First-principles data

Task: estimate the DFT-PBE result for Ba2CaUO6 (space group P21/c).
Answer: net moment 0.00 μB/atom

Task: estimate the hybrid DFT (HSE06) result for monoclinic Zr2Mg7S11 (space group C2/m, No. 12).
Answer: calculated least direct gap 2.44 eV